Computed values

Compound & Case & Theory & Remark & Minimum E_seg with respect to an equivalent bulk NiSi site (negative if bound) [eV] \\
\hline
MnP-type NiSi (011) twin boundary with Mo in place of Ni & solute coverage of 1.51 nm⁻² & GGA-PBEsol & not checked against measurements & -0.16 \\